Computed values

* tetragonal Ag2 Al1 Cu1 in No. 123: vdW-DF-cx density of electronic states g(E) within roughly 0.4 eV on either side of the Fermi level 0.294 states/eV per atom